Calculated properties

r²SCAN run on H interstitial in amorphous In-Si-Zn-O (In:Si:Zn = 3:1:2), S4 (145-atom structural model) (remark: a learned potential made the glass; not checked against measurements) finished: average energy across every O site relative to the most stable form found, +1 charge state = 0.84 eV, spread (standard deviation) of the site energies over all O sites, charge state +1 = 0.43 eV
r²SCAN run on interstitial H atom in amorphous InGaSnZnO of composition In:Ga:Sn:Zn = 2:1:1:2, S4 (145-atom structural model) (remark: a learned potential made the glass; not checked against measurements) finished: average energy across every O site relative to the most stable form found, +1 charge state = 0.99 eV, spread (standard deviation) of the site energies over all O sites, charge state +1 = 0.44 eV